Formula & Symmetry & Case & Method & Density of states within about 0.4 eV of the Fermi energy [states/eV per atom] \\
\hline
Sn2Si5C & Pm & - & optB86b-vdW & 0.228 \\
Au3Sr7 & P63mc & neutral Sr-site vacancy (V_Sr) (site 2 of 3), 40 atoms per supercell & r2SCAN meta-GGA & 0.760 \\